monoclinic RuO₄ (ruthenium oxide) (#15), -1% (100) biaxial strain
functional: r2SCAN+D3(BJ)
elastic strain energy: 0.638 meV per atom
mean in-plane stress σ∥ (positive = tensile): -0.373 GPa

tetragonal HfTaO₄ (hafnium tantalum oxide) (#113)
functional: DFT (PBEsol)
atomic volume: 12 Å³ per atom

monoclinic Si₂CGe (#8)
functional: DFT (PBEsol)
density of electronic states g(E) within roughly 0.4 eV on either side of the Fermi level: 0.153 states/eV per atom

BaMg2Si2O7 (C2/c), +1% uniaxial strain along [100]
functional: DFT (r2SCAN)
calculated VBM–CBM gap: 5.4 eV

trigonal Sn₃SeTe₂ (#164), constrained to the Ge₃SeTe₂ lattice
functional: hybrid DFT (HSE06)
calculated VBM–CBM gap: 0.0 eV

hexagonal Bi₂CN₂O₂ (#194)
functional: DD-r2SCANH
calculated smallest valence-to-conduction band gap at the same k-point: 3.476 eV

Rb4WO5 (I4)
functional: hybrid DFT (HSE06)
calculated smallest valence-to-conduction band gap at the same k-point: 4.263 eV

tetragonal Ru₂Ir₉Co intermetallic (#123), -2.4% (001) biaxial strain
functional: PBEsol+SOC
calculated VBM–CBM gap: 0.0 eV

tetragonal Ba₂FeTaO₆ (barium iron tantalum oxide) (#123), P4/mmm-ordered, unlike-pair fraction 33%
functional: DFT (r2SCAN)
atomic volume: 13 Å³ per atom

TaNb4N5 (R-3m)
functional: DFT (r2SCAN)
a: 3.120 angstrom
c: 38.18 angstrom
density: 9.634 g/cc
mean NN distance: 2.195 angstrom
shortest bond length from Ta to its first coordination sphere: 2.174 angstrom
maximum first-shell Ta–neighbour separation r_max: 2.174 angstrom

cubic perovskite TlNiF₃ (#221)
functional: DFT (r2SCAN)
ΔEf: -2.1 eV/atom

rhombohedral ScAl₃N₄ (scandium aluminum nitride) (#160), -1.5% (112̄0) biaxial strain
functional: DD-r2SCANH
calculated smallest valence-to-conduction band gap at the same k-point: 5.075 eV

tetragonal Hf₂Si (hafnium silicide) (#140)
functional: DFT (r2SCAN)
ΔEf: -0.8 eV/atom
experimental value: formation enthalpy -190 kJ/mol (298 K)

monoclinic W₂S (tungsten sulfide) (#12)
functional: PET-OMat-S (machine-learned potential)
ΔEf: 0.0 eV/atom

Ta3Ni4 (I4/mmm), -1.6% biaxial strain in the (110) plane
functional: DFT (r2SCAN)
a: 3.137 angstrom
c: 19.07 angstrom
density: 13.77 g/cc
mean NN distance: 2.534 angstrom
shortest bond length from Ta to its first coordination sphere: 2.533 angstrom
maximum first-shell Ta–neighbour separation r_max: 3.137 angstrom

orthorhombic Ru₄Co₂PtNi intermetallic (#38)
functional: DFT (r2SCAN)
longitudinal wave velocity of the polycrystalline aggregate: 5.816 km s⁻¹
transverse elastic wave velocity in the polycrystal: 3.112 km s⁻¹
Debye temperature from elastic constants: 441.8 K

trigonal Cr₄Co₂CAs (#164)
functional: AM05
density of electronic states g(E) within roughly 0.2 eV on either side of the Fermi level: 1.066 states/eV per atom

La4Zn2Al (R-3m)
functional: DFT (r2SCAN)
density of electronic states g(E) within roughly 0.2 eV on either side of the Fermi level: 0.975 states/eV per atom

trigonal CrTi₂SiC₄ (#156)
functional: HSE12s
net spin moment: 0.2 μB per atom

tetragonal TiAgSi₂ (titanium silver silicide) (#129)
functional: DFT (r2SCAN)
density: 5.769 g/cc
mean NN distance: 2.637 angstrom
a: 3.684 angstrom
c: 8.988 angstrom
mean distance between the titanium site and the 8 closest atoms: 2.676 angstrom

tetragonal LaNiNb₂O₇F (#123)
functional: hybrid DFT (HSE06)
calculated VBM–CBM gap: 3.0 eV

tetragonal NbZrInAl intermetallic (#99)
functional: DFT (PBEsol)
calculated VBM–CBM gap: 0.0 eV

orthorhombic Mn₅Ni intermetallic (#38)
functional: LAK
density of electronic states g(E) within roughly 0.2 eV on either side of the Fermi level: 1.232 states/eV per atom

V3Ni2Ge3 (Cmcm)
functional: DFT (PBE)
net spin moment: 0.0 μB per atom

tetragonal IrNi₈ intermetallic (#139)
functional: DFT (PBEsol)
bulk modulus B0: 240 GPa

AgBGeS4 (I-4)
functional: DFT (PBEsol)
photon energy at which the absorption coefficient reaches 10 μm⁻¹: 2.160 eV
R at 589 nm: 33.91 %
real refractive index (589 nm): 3.758
k at 589 nm: 0.328
real refractive index (193 nm): 2.138
k at 193 nm: 1.972

monoclinic C₇H₄NiO₂S₇ (#15), external pressure of 2 GPa
functional: rVV10
CBM effective mass: 2.62 m₀

orthorhombic ScAgHfS₄ (scandium silver hafnium sulfide) (#74)
functional: DFT (r2SCAN)
ΔEf: -1.6 eV/atom

cubic LiNbIrAl intermetallic (#215)
functional: SevenNet-0 (machine-learned potential)
atomic volume: 15 Å³ per atom

tetragonal BaCaCuZn₄Ge₃ (#115)
functional: HSEsol
atomic volume: 19 Å³ per atom

orthorhombic C₂N₂S (#64)
functional: HSE06+D3
calculated smallest valence-to-conduction band gap at the same k-point: 5.206 eV
harmonic mean of the directional hole effective masses: 2.140 m₀

Y3Fe2B2N3 (I4/mmm), no spin
functional: DFT (PBEsol)
density of electronic states g(E) within roughly 0.2 eV on either side of the Fermi level: 0.526 states/eV per atom
energy relative to the ferromagnetically initialized state: 124.7 meV per Fe atom